Calculated properties

Calculations on the reaction Al(N(CH₃)₂)3* + CuCl* → Al(N(CH₃)₂)3Cl* + Cu* on Al/Cu-terminated θ-CuAl₂(101) with optB88-vdW//rev-vdW-DF2 (remark: the same calculation in rev-vdW-DF2 missed its lab check; the surface itself rearranges) yield a ΔE‡ from the separately adsorbed reactants of 1.18 eV.

With optB88-vdW on rev-vdW-DF2 geometries, we obtain for an ordered monolayer of the phosphonic acid C11H25O4P (R-PO(OH)2 → RPO3H* + H*, R = 11-hydroxyundecyl, H* on a surface anion) on pristine m-ZrO₂(1̄11) (remark: not checked against measurements; a small difference, which magnifies errors; at one density or more, a proton has passed between the heads, so the equation gives their average form; at one density or more, protons moved, so the layer isn't quite the equation's product) a differential reaction energy per molecule from 2.25 to 4.51 molecules/nm² (negative = favorable) of -3.4 eV.

Calculations on Sc(Me-amd)3 adsorbed on Al/Sc-terminated Al3Sc(111) precovered with 2.0 Me-amd per nm² (2.03 nm² cell, Me-amd: N,N'-dimethylacetamidinate) with rev-vdW-DF2 (remark: this method missed its lab check on clean surfaces) yield an adsorption energy (negative values indicate binding) of -0.78 eV.

Calculations on the reaction Ni(acac)2* → Ni(CH3C(O)CHC(CH2)O)(acac)* + H* on Ni/Si-terminated NiSi(111) precovered with 2.6 N(CH3)2 per nm² (1.54 nm² cell, acac: acetylacetonate) with harmonic transition-state theory on r2SCAN+rVV10//rev-vdW-DF2 (remark: the same calculation in rev-vdW-DF2 missed its lab check on clean surfaces' barriers; a lower path, on which other bonds change too, may exist; only an estimate, as no saddle converged; may be too fast, as any rise to the separated fragments isn't counted) yield a common logarithm of the reaction probability per surface collision from the gas phase at 300 °C, layer blocking not included of -6.3.